Relaxed structures from a DFT study of these cases:
- Fe on Ga's site with added H near the interface of amorphous HfO2 on amorphous InGaZnO4
- Fe on Ga's site near the interface of amorphous HfO2 on amorphous InGaZnO4

They can include metastable forms and reference structures, such as a clean host or a free molecule. Learned potentials proposed many of the starting structures, and made any amorphous part.

A periodic cell (FeGa19Hf40In20O160Zn20, charge -1, net moment 2 μB), relaxed in r2SCAN:
260
Lattice="11 0 0 0 11 0 0 0 26.3517" pbc="T T T"
O 7.879 1.058 0.048
O 6.055 8.397 0.094
In 1.721 9.316 0.24
O 4.378 5.707 0.414
O 5.177 0.084 0.459
Ga 0.856 4.337 0.713
O 3.441 8.267 0.655
In 9.539 2.155 0.906
O 10.36 5.59 0.865
Zn 5.23 2.026 0.995
O 0.213 7.954 1.117
O 7.618 9.793 1.524
Zn 6.97 7.493 1.589
O 7.174 5.425 1.685
In 4.843 9.571 1.825
O 0.735 10.296 1.842
In 1.873 1.044 1.918
In 9.687 9.56 1.865
O 0.727 2.836 1.971
O 1.837 5.367 1.974
Zn 7.261 0.599 2.091
O 3.65 2.159 2.194
Ga 8.99 5.516 2.228
In 3.643 6.597 2.191
O 6.617 2.423 2.346
O 8.78 7.465 2.291
Ga 0.661 6.776 2.482
O 9.217 3.664 2.641
O 9.25 0.854 2.656
O 5.356 7.751 2.779
O 3.195 10.449 2.824
Zn 2.962 3.784 2.91
Zn 6.2 4.209 2.931
O 1.998 7.833 3.127
O 5.838 10.857 3.425
O 4.508 4.91 3.456
O 10.455 5.937 3.63
Ga 1.614 9.619 3.591
Zn 4.222 0.94 3.718
In 0.096 3.845 3.796
Zn 8.148 2.45 3.86
O 10.331 9.29 3.925
O 1.214 0.611 4.097
O 7.661 5.984 4.512
In 9.113 7.607 4.521
In 10.177 0.373 4.611
O 1.991 4.006 4.583
In 5.779 7.178 4.755
Ga 6.805 10.379 4.893
O 6.758 3.28 5.012
O 3.669 6.828 4.989
O 7.277 8.651 4.994
O 8.145 0.681 5.245
O 10.186 2.633 5.2
O 3.731 1.722 5.398
O 2.065 9.438 5.452
In 3.647 4.804 5.576
Ga 7.268 4.813 5.884
In 2.011 0.625 6.106
Zn 5.408 2.184 6.081
Ga 3 8.021 6.169
O 5.646 5.604 6.329
O 5.968 0.073 6.408
O 9.914 7.53 6.472
O 10.941 10.745 6.512
O 4.747 8.483 6.778
Zn 0.382 8.809 6.787
Ga 10.628 3.064 6.949
Ga 7.725 0.996 7.103
O 0.075 4.779 7.422
O 8.342 4.902 7.384
O 1.805 7.446 7.428
O 0.989 1.93 7.625
O 3.27 4.492 7.607
Ga 9.761 6.112 7.587
Ga 4.852 10.145 7.555
O 6.452 2.279 7.708
Zn 5.571 6.96 7.741
O 3.122 10.748 7.743
O 9.183 2.176 7.77
Zn 1.734 5.618 8.109
O 8.418 10.615 8.116
In 10.379 0.404 8.462
O 7.219 7.269 8.691
In 7.804 3.496 8.93
O 0.583 9.559 8.858
Zn 2.02 2.262 9.183
O 5.682 10.443 9.18
Ga 4.193 4.535 9.283
O 4.531 6.427 9.281
O 10.274 6.681 9.33
In 7.566 9.184 9.314
Ga 2.366 9.99 9.285
Zn 5.501 1.457 9.441
O 3.93 2.67 9.578
O 3.64 8.867 9.957
O 6.096 4.467 10.052
O 2.402 5.401 10.129
Ga 10.907 8.334 10.082
O 2.189 0.46 10.336
O 7.179 1.976 10.271
O 10.085 0.948 10.436
Ga 3.161 7.146 10.548
O 9.078 3.963 10.555
In 6.343 6.59 10.564
O 9.292 9.031 10.631
Ga 9.652 5.693 10.777
O 1.352 2.754 10.971
Fe 4.895 9.995 10.996
O 1.397 7.91 11.093
O 6.505 8.728 11.126
In 8.275 0.622 11.344
O 5.144 0.746 11.441
Zn 0.646 0.619 11.57
In 3.397 1.85 11.605
O 8.198 6.396 11.64
Zn 6.711 3.31 11.717
Ga 1.706 4.415 11.654
O 0.009 5.226 11.924
O 4.54 6.765 11.917
O 3.502 3.93 12.154
In 9.839 3.218 12.428
In 8.555 8.425 12.55
O 4.239 9.521 12.649
O 0.299 9.97 12.583
O 7.91 2.158 12.882
Ga 4.465 5.236 12.906
Ga 1.046 8.334 12.968
O 8.118 10.502 13.05
O 10.766 1.567 13.217
O 6.183 4.52 13.167
Zn 5.503 8.273 13.295
O 2.653 1.023 13.351
O 10.387 7.491 13.382
O 2.012 6.696 13.459
O 1.19 3.923 13.603
Zn 7.758 5.793 13.709
O 7.172 7.617 13.836
Zn 10.217 10.72 13.925
O 9.386 4.593 13.988
Hf 0.22 5.723 14.128
Zn 3.289 10.307 14.118
Hf 1.418 2.123 14.463
Hf 7.422 0.974 14.62
O 4.253 5.504 14.74
O 1.865 8.87 14.725
O 5.652 2.256 15.061
O 4.691 8.253 15.191
Hf 2.997 7.135 15.258
Hf 5.681 4.233 15.392
O 8.962 10.884 15.411
O 0.671 0.326 15.527
O 8.427 2.363 15.716
O 7.343 5.218 15.691
O 6.09 10.837 15.708
O 1.643 5.657 15.834
O 2.873 2.612 15.851
O 0.085 2.804 15.934
O 10.192 6.021 15.914
O 3.37 10.717 16.036
Hf 9.195 4.267 16.191
Hf 4.517 1.263 16.51
Hf 10.005 1.158 16.573
Hf 5.813 9.023 16.691
Hf 1.313 9.745 16.694
O 7.51 8.081 16.896
O 2.405 7.865 17.122
O 10.805 8.272 17.116
O 5.384 4.26 17.327
Hf 0.598 6.422 17.438
Hf 1.764 3.36 17.473
O 10.885 4.348 17.651
O 5.069 7.384 17.823
O 10.482 10.609 17.829
O 5.844 1.459 18.027
O 8.307 4.613 17.958
Hf 6.743 6.1 18.112
Hf 9.034 8.768 18.114
O 9.33 1.991 18.299
O 3.466 2.28 18.262
O 2.261 10.278 18.329
O 5.119 9.894 18.483
O 2.115 5.15 18.55
O 7.972 10.421 18.562
O 1.023 1.989 18.656
Hf 3.548 8.5 18.979
Hf 5.217 3.21 19.142
O 8.11 7.186 19.163
Hf 9.826 3.79 19.3
O 10.585 6.129 19.31
Hf 9.659 0.433 19.638
Hf 6.305 0.236 19.726
Hf 2.553 0.846 19.671
O 5.835 5.298 19.67
O 1.659 7.777 19.665
O 9.969 8.911 19.964
O 6.843 2.504 20.152
O 4.557 1.265 20.361
Hf 1.384 5.772 20.365
O 8.629 4.788 20.532
O 0.506 0.165 20.599
O 4.266 7.587 20.617
O 2.997 9.921 20.593
O 0.427 4.038 20.718
O 9.683 2.215 20.764
O 4.164 3.827 20.777
O 8.098 0.175 20.922
Hf 9.254 6.705 20.889
Hf 0.788 9.119 21.02
O 2.266 1.994 21.377
O 5.976 9.914 21.421
Hf 4.675 5.72 21.568
Hf 7.54 3.534 21.726
O 0.159 7.026 21.739
O 7.893 7.829 21.841
Hf 0.377 2.245 21.871
O 2.551 5.94 21.974
Hf 4.177 9.223 22.234
Hf 4.124 2.33 22.31
O 6.512 5.199 22.264
Hf 7.894 9.777 22.386
O 2.073 8.691 22.586
O 10.061 9.549 22.558
O 4.025 0.219 22.827
O 6.158 2.419 22.864
O 8.957 5.645 22.851
O 5.08 7.381 23.063
O 4.145 4.285 23.197
O 8.712 2.893 23.253
O 0.598 0.813 23.441
Hf 1.525 6.966 23.444
O 0.404 3.4 23.513
Hf 7.249 6.721 23.546
O 8.507 0.113 24.004
O 7.244 8.762 24.103
O 3.253 2.115 24.282
Hf 9.678 4.427 24.345
Hf 10.39 10.412 24.367
O 3.961 9.261 24.49
O 6.111 0.31 24.56
Hf 7.306 1.996 24.575
O 0.091 6.022 24.592
O 2.948 6.338 24.686
Hf 4.114 0.235 24.86
O 5.891 5.839 24.865
O 0.608 8.627 24.877
Hf 1.19 2.056 24.998
Hf 3.985 4.344 25.164
O 8.483 6.356 25.245
Hf 4.581 7.416 25.302
O 8.213 3.622 25.592
O 5.552 3.063 25.719
Hf 7.262 10.026 25.785
O 10.785 0.797 25.909
O 10.725 3.332 25.913
Hf 10.149 7.271 25.865
O 9.292 9.249 25.898
O 2.242 3.689 25.995
O 2.373 0.384 26.101
Zn 6.819 4.824 26.246

A periodic cell (FeGa19Hf40In20O160Zn20, net moment 3 μB), relaxed in r2SCAN:
260
Lattice="11 0 0 0 11 0 0 0 26.3517" pbc="T T T"
O 7.871 1.055 0.061
O 6.051 8.403 0.105
In 1.718 9.323 0.237
O 4.382 5.712 0.427
O 5.18 0.089 0.47
Ga 0.87 4.342 0.715
O 3.435 8.274 0.663
In 9.531 2.163 0.892
O 10.382 5.606 0.89
Zn 5.23 2.029 0.989
O 0.203 7.971 1.123
O 7.626 9.787 1.535
Zn 6.973 7.497 1.586
O 7.179 5.428 1.683
In 4.842 9.57 1.824
In 1.881 1.049 1.911
In 9.692 9.559 1.864
O 0.738 10.303 1.856
O 0.748 2.847 1.986
O 1.844 5.369 1.988
Zn 7.256 0.598 2.083
O 3.656 2.164 2.202
Ga 8.993 5.517 2.233
In 3.636 6.608 2.188
O 8.776 7.46 2.313
O 6.606 2.424 2.361
Ga 0.651 6.775 2.474
O 9.221 3.671 2.642
O 9.24 0.88 2.668
O 5.355 7.749 2.782
O 3.2 10.454 2.832
Zn 2.956 3.788 2.904
Zn 6.182 4.216 2.891
O 1.986 7.832 3.133
O 5.845 10.856 3.432
O 4.51 4.905 3.476
O 10.459 5.936 3.644
Ga 1.62 9.622 3.585
Zn 4.232 0.947 3.715
Zn 8.14 2.452 3.842
In 0.098 3.848 3.794
O 10.316 9.297 3.931
O 1.217 0.619 4.106
O 7.661 5.974 4.527
In 9.111 7.605 4.523
In 10.179 0.38 4.605
O 1.994 4.003 4.59
In 5.784 7.162 4.746
Ga 6.811 10.369 4.894
O 6.775 3.254 5.041
O 3.676 6.838 4.984
O 7.27 8.638 5.007
O 10.192 2.64 5.202
O 8.153 0.661 5.259
O 3.743 1.724 5.403
O 2.069 9.443 5.449
In 3.635 4.819 5.571
Ga 7.263 4.799 5.891
In 2.018 0.623 6.101
Zn 5.424 2.16 6.084
Ga 3.001 8.027 6.164
O 5.638 5.591 6.327
O 5.971 0.063 6.411
O 9.908 7.524 6.475
O 10.944 10.742 6.507
O 4.743 8.479 6.786
Zn 0.38 8.803 6.777
Ga 10.63 3.059 6.949
Ga 7.728 0.983 7.107
O 0.069 4.774 7.432
O 8.338 4.892 7.391
O 1.799 7.436 7.407
O 0.995 1.927 7.614
O 3.269 4.496 7.594
Ga 9.755 6.107 7.589
Ga 4.852 10.14 7.558
O 6.457 2.264 7.718
Zn 5.567 6.952 7.737
O 3.123 10.748 7.739
O 9.188 2.166 7.768
Zn 1.73 5.618 8.111
O 8.421 10.607 8.123
In 10.385 0.391 8.45
O 7.215 7.26 8.682
O 0.584 9.549 8.847
In 7.812 3.477 8.935
Zn 2.017 2.259 9.177
O 5.689 10.438 9.175
Ga 4.192 4.532 9.275
O 4.534 6.415 9.277
O 10.264 6.685 9.327
In 7.561 9.173 9.306
Ga 2.364 9.988 9.283
Zn 5.504 1.457 9.456
O 3.929 2.675 9.565
O 3.637 8.862 9.942
O 6.106 4.455 10.037
O 2.394 5.408 10.114
Ga 10.901 8.339 10.082
O 2.181 0.463 10.321
O 7.196 1.955 10.274
O 10.112 0.938 10.415
Ga 3.159 7.147 10.544
O 9.075 3.962 10.558
In 6.339 6.584 10.563
O 9.284 9.037 10.62
Ga 9.644 5.694 10.775
O 1.354 2.764 10.956
Fe 4.905 9.992 10.993
O 1.392 7.913 11.085
O 6.494 8.726 11.106
In 8.329 0.646 11.361
O 5.117 0.754 11.421
Zn 0.658 0.611 11.578
In 3.382 1.863 11.602
Ga 1.7 4.425 11.647
O 8.193 6.407 11.628
Zn 6.728 3.314 11.716
O 0.005 5.233 11.916
O 4.536 6.765 11.905
O 3.493 3.943 12.143
In 9.857 3.238 12.447
In 8.559 8.432 12.55
O 4.245 9.524 12.643
O 0.271 9.956 12.568
O 7.924 2.171 12.881
Ga 4.462 5.241 12.906
Ga 1.042 8.331 12.965
O 8.089 10.503 13.028
O 10.761 1.558 13.196
O 6.181 4.527 13.153
O 2.627 1.014 13.331
Zn 5.502 8.281 13.307
O 2.009 6.691 13.448
O 10.381 7.489 13.375
O 1.165 3.914 13.592
Zn 7.752 5.797 13.718
O 7.172 7.623 13.826
Zn 10.24 10.715 13.944
O 9.38 4.605 13.988
Hf 0.217 5.727 14.134
Zn 3.288 10.309 14.114
Hf 1.412 2.118 14.469
Hf 7.414 0.975 14.617
O 4.252 5.508 14.736
O 1.862 8.87 14.71
O 5.644 2.257 15.054
O 4.69 8.257 15.19
Hf 2.995 7.139 15.254
Hf 5.675 4.233 15.396
O 8.954 10.883 15.396
O 0.658 0.321 15.514
O 8.415 2.362 15.716
O 7.34 5.216 15.687
O 6.085 10.838 15.706
O 2.865 2.612 15.843
O 1.638 5.662 15.826
O 0.072 2.798 15.927
O 10.188 6.021 15.915
O 3.357 10.725 16.029
Hf 9.191 4.266 16.196
Hf 4.517 1.262 16.51
Hf 9.99 1.157 16.573
Hf 5.815 9.023 16.697
Hf 1.311 9.745 16.697
O 7.511 8.079 16.898
O 2.404 7.87 17.115
O 10.805 8.271 17.117
O 5.378 4.258 17.326
Hf 0.597 6.421 17.44
Hf 1.762 3.358 17.477
O 10.885 4.345 17.647
O 5.068 7.384 17.823
O 10.482 10.611 17.826
O 5.843 1.459 18.026
O 8.305 4.616 17.96
Hf 6.743 6.103 18.119
Hf 9.034 8.767 18.118
O 9.329 1.996 18.297
O 3.465 2.277 18.257
O 2.26 10.278 18.329
O 2.114 5.149 18.547
O 5.116 9.896 18.482
O 7.974 10.422 18.56
O 1.022 1.99 18.661
Hf 3.549 8.498 18.98
Hf 5.214 3.208 19.142
O 8.109 7.187 19.168
Hf 9.829 3.795 19.304
O 10.586 6.123 19.312
Hf 9.659 0.437 19.638
Hf 6.306 0.238 19.727
Hf 2.553 0.845 19.673
O 5.835 5.295 19.674
O 1.66 7.774 19.662
O 9.972 8.905 19.968
O 6.841 2.5 20.151
O 4.555 1.265 20.361
Hf 1.387 5.77 20.367
O 8.632 4.791 20.541
O 0.504 0.164 20.603
O 4.268 7.587 20.62
O 2.995 9.919 20.593
O 0.43 4.037 20.722
O 9.682 2.217 20.764
O 4.164 3.826 20.779
O 8.101 0.173 20.922
Hf 9.256 6.711 20.892
Hf 0.791 9.117 21.019
O 2.266 1.992 21.38
O 5.976 9.916 21.424
Hf 4.678 5.719 21.569
Hf 7.536 3.532 21.723
O 0.164 7.026 21.741
O 7.89 7.83 21.844
Hf 0.378 2.243 21.87
O 2.554 5.938 21.977
Hf 4.177 9.222 22.234
Hf 4.123 2.33 22.311
O 6.515 5.2 22.269
Hf 7.892 9.779 22.387
O 2.075 8.69 22.588
O 10.057 9.55 22.564
O 4.025 0.219 22.83
O 6.158 2.416 22.868
O 8.962 5.658 22.862
O 5.081 7.383 23.069
O 4.149 4.284 23.201
O 8.708 2.901 23.254
O 0.6 0.814 23.448
Hf 1.53 6.964 23.442
O 0.402 3.399 23.517
Hf 7.25 6.722 23.547
O 8.505 0.119 24.012
O 7.247 8.761 24.111
O 3.253 2.115 24.288
Hf 9.685 4.425 24.34
Hf 10.39 10.416 24.366
O 3.957 9.262 24.498
O 6.111 0.307 24.568
Hf 7.306 1.994 24.573
O 0.096 6.022 24.599
O 2.951 6.338 24.695
Hf 4.115 0.236 24.86
O 5.89 5.84 24.871
O 0.608 8.632 24.881
Hf 1.193 2.062 24.999
Hf 3.995 4.348 25.166
O 8.483 6.35 25.263
Hf 4.58 7.42 25.302
O 8.232 3.606 25.608
O 5.562 3.066 25.722
Hf 7.265 10.025 25.788
O 10.785 0.807 25.918
O 10.737 3.346 25.923
Hf 10.152 7.274 25.863
O 9.294 9.252 25.904
O 2.256 3.688 26.006
O 2.375 0.386 26.112
Zn 6.847 4.833 26.233

A periodic cell (FeGa19Hf40In20O160Zn20, net moment 5 μB), relaxed in r2SCAN:
260
Lattice="11 0 0 0 11 0 0 0 26.3517" pbc="T T T"
O 7.87 1.051 0.057
O 6.052 8.402 0.108
In 1.724 9.319 0.233
O 4.38 5.713 0.436
O 5.181 0.09 0.464
Ga 0.874 4.346 0.716
O 3.437 8.271 0.67
In 9.528 2.171 0.886
O 10.383 5.607 0.892
Zn 5.235 2.03 0.992
O 0.208 7.972 1.12
O 7.627 9.785 1.534
Zn 6.979 7.506 1.596
O 7.182 5.433 1.691
In 4.843 9.572 1.819
O 0.745 10.304 1.848
In 1.884 1.051 1.904
In 9.697 9.571 1.858
O 0.757 2.852 1.985
O 1.846 5.373 1.988
Zn 7.266 0.605 2.066
O 3.66 2.162 2.195
Ga 8.996 5.521 2.236
In 3.642 6.606 2.207
O 8.786 7.465 2.308
O 6.622 2.431 2.352
Ga 0.653 6.777 2.471
O 9.256 0.871 2.646
O 9.226 3.672 2.643
O 5.361 7.755 2.789
O 3.204 10.454 2.83
Zn 2.952 3.782 2.9
Zn 6.19 4.218 2.901
O 1.986 7.834 3.132
O 5.847 10.868 3.4
O 4.508 4.89 3.469
O 10.462 5.941 3.644
Ga 1.618 9.625 3.576
Zn 4.232 0.948 3.711
Zn 8.145 2.458 3.843
In 0.104 3.855 3.79
O 10.331 9.306 3.926
O 1.228 0.63 4.094
O 7.667 5.998 4.534
In 9.124 7.616 4.518
In 10.193 0.392 4.593
O 1.995 4.007 4.589
In 5.792 7.194 4.76
Ga 6.835 10.391 4.847
O 6.774 3.28 5.027
O 3.678 6.829 4.957
O 7.292 8.664 4.992
O 8.168 0.69 5.228
O 10.2 2.646 5.197
O 3.743 1.746 5.39
O 2.07 9.446 5.437
In 3.649 4.813 5.558
Ga 7.268 4.818 5.891
In 2.026 0.635 6.089
Zn 5.431 2.172 6.068
Ga 3.001 8.022 6.132
O 5.972 0.096 6.337
O 5.642 5.607 6.324
O 9.918 7.533 6.473
O 10.964 10.756 6.494
O 4.758 8.477 6.729
Zn 0.39 8.813 6.768
Ga 10.637 3.067 6.942
Ga 7.737 0.988 7.085
O 0.079 4.781 7.421
O 8.343 4.902 7.391
O 1.818 7.441 7.398
Ga 4.878 10.149 7.487
O 1.003 1.936 7.608
O 3.282 4.5 7.582
Ga 9.767 6.111 7.581
O 6.468 2.264 7.702
Zn 5.553 6.964 7.735
O 3.144 10.742 7.709
O 9.195 2.174 7.76
Zn 1.744 5.62 8.094
O 8.457 10.601 8.065
In 10.399 0.403 8.438
O 7.198 7.271 8.688
O 0.593 9.55 8.832
In 7.811 3.473 8.928
O 5.751 10.427 9.061
Zn 2.029 2.268 9.168
Ga 4.202 4.526 9.264
O 4.525 6.424 9.272
O 10.265 6.691 9.321
In 7.57 9.192 9.257
Ga 2.376 9.999 9.252
Zn 5.508 1.407 9.443
O 3.938 2.672 9.55
O 6.105 4.459 10.023
O 3.631 8.882 9.961
O 2.391 5.404 10.103
Ga 10.902 8.347 10.071
O 2.174 0.465 10.297
O 7.197 1.949 10.268
O 10.111 0.934 10.408
O 9.08 3.962 10.546
Ga 3.147 7.143 10.531
In 6.339 6.581 10.559
O 9.28 9.046 10.602
Ga 9.648 5.694 10.764
O 1.355 2.757 10.951
O 1.389 7.907 11.08
O 6.533 8.758 11.104
Fe 4.934 9.869 11.103
In 8.331 0.64 11.359
O 5.09 0.728 11.355
Zn 0.662 0.613 11.567
In 3.389 1.855 11.589
Ga 1.699 4.419 11.636
O 8.192 6.408 11.613
Zn 6.705 3.289 11.708
O 0.005 5.229 11.909
O 4.543 6.768 11.89
O 3.491 3.94 12.131
In 9.851 3.231 12.433
In 8.552 8.432 12.535
O 0.288 9.959 12.57
O 4.213 9.456 12.777
O 7.918 2.162 12.88
Ga 4.458 5.24 12.891
Ga 1.04 8.327 12.965
O 8.088 10.497 13.027
O 6.173 4.516 13.137
O 10.764 1.559 13.192
O 2.633 1.014 13.331
O 10.374 7.486 13.361
O 2.004 6.698 13.451
Zn 5.475 8.228 13.452
O 1.173 3.917 13.588
Zn 7.752 5.774 13.696
O 7.179 7.6 13.816
Zn 10.251 10.714 13.945
O 9.383 4.596 13.977
Hf 0.214 5.724 14.125
Zn 3.249 10.32 14.171
Hf 1.414 2.123 14.464
Hf 7.415 0.97 14.622
O 4.25 5.519 14.719
O 1.836 8.858 14.743
O 5.646 2.258 15.059
Hf 2.975 7.134 15.273
O 4.694 8.22 15.297
Hf 5.663 4.235 15.395
O 8.96 10.882 15.393
O 0.662 0.319 15.52
O 8.419 2.357 15.716
O 7.338 5.197 15.662
O 6.083 10.832 15.716
O 2.868 2.618 15.842
O 1.636 5.652 15.83
O 0.076 2.799 15.925
O 10.186 6.016 15.907
O 3.348 10.73 16.07
Hf 9.181 4.266 16.191
Hf 4.515 1.268 16.519
Hf 9.994 1.158 16.574
Hf 1.29 9.737 16.719
Hf 5.821 9.04 16.759
O 7.503 8.06 16.918
O 2.387 7.855 17.138
O 10.79 8.261 17.13
O 5.374 4.273 17.329
Hf 0.585 6.412 17.445
Hf 1.756 3.356 17.476
O 10.875 4.34 17.65
O 10.47 10.606 17.825
O 5.072 7.401 17.891
O 5.84 1.466 18.033
O 8.297 4.621 17.956
Hf 6.733 6.109 18.143
Hf 9.026 8.759 18.134
O 9.322 1.99 18.299
O 3.46 2.281 18.261
O 2.238 10.263 18.352
O 5.097 9.915 18.518
O 1.017 1.979 18.65
O 2.103 5.146 18.552
O 7.952 10.411 18.561
Hf 3.534 8.498 19.007
Hf 5.207 3.213 19.148
O 8.104 7.186 19.19
Hf 9.816 3.791 19.304
O 10.578 6.125 19.317
Hf 9.653 0.431 19.641
Hf 6.298 0.247 19.744
Hf 2.546 0.843 19.677
O 5.828 5.292 19.691
O 1.654 7.772 19.686
O 9.967 8.921 19.974
O 6.833 2.501 20.158
O 4.547 1.27 20.368
Hf 1.378 5.767 20.373
O 8.622 4.787 20.541
O 0.496 0.171 20.609
O 4.257 7.593 20.65
O 2.986 9.924 20.612
O 0.418 4.033 20.72
O 9.674 2.213 20.765
O 4.154 3.828 20.785
O 8.097 0.172 20.925
Hf 9.251 6.701 20.908
Hf 0.783 9.123 21.036
O 2.259 1.994 21.38
O 5.974 9.92 21.44
Hf 4.669 5.717 21.584
Hf 7.528 3.534 21.731
O 0.156 7.022 21.75
Hf 0.369 2.239 21.87
O 7.89 7.828 21.854
O 2.545 5.931 21.985
Hf 4.172 9.221 22.249
Hf 4.115 2.33 22.316
O 6.509 5.2 22.279
Hf 7.889 9.778 22.393
O 2.071 8.686 22.6
O 10.062 9.549 22.567
O 4.019 0.22 22.835
O 6.151 2.415 22.87
O 8.956 5.652 22.865
O 5.082 7.382 23.086
O 4.146 4.286 23.208
O 8.699 2.901 23.262
O 0.6 0.814 23.448
O 0.395 3.398 23.517
Hf 1.525 6.96 23.45
Hf 7.244 6.721 23.557
O 8.506 0.117 24.011
O 7.25 8.758 24.117
O 3.252 2.117 24.29
Hf 9.682 4.423 24.347
Hf 10.39 10.418 24.369
O 3.953 9.262 24.508
O 6.112 0.303 24.562
Hf 7.298 1.993 24.578
O 0.091 6.021 24.604
O 2.949 6.337 24.701
Hf 4.115 0.239 24.863
O 5.888 5.834 24.882
O 0.605 8.629 24.883
Hf 1.193 2.064 24.998
Hf 3.999 4.348 25.174
O 8.48 6.344 25.268
Hf 4.577 7.416 25.314
O 8.236 3.6 25.622
O 5.565 3.06 25.721
Hf 7.263 10.023 25.788
O 10.783 0.812 25.917
O 10.741 3.35 25.924
Hf 10.149 7.274 25.869
O 9.294 9.253 25.906
O 2.258 3.688 26.007
O 2.373 0.387 26.11
Zn 6.856 4.836 26.242
